GGA-PBEsol run on Cu₉In₂Ge (I4/mmm), I4/mmm site ordering, fraction of unlike pairs = 67% finished: bulk modulus = 136 GPa
GW (G0W0 from r2SCAN) run on Cd₅HgS₃TeSe₂ (Cm), biaxial ε∥ = -2.4%, (001) plane finished: calculated band gap = 1.0 eV